First-principles data

Crystal; Symmetry; Method; Al-site bond length averaged over the 6 nearest neighbours [Å]
Al3SeS; P2/m; DFT (r2SCAN); 2.832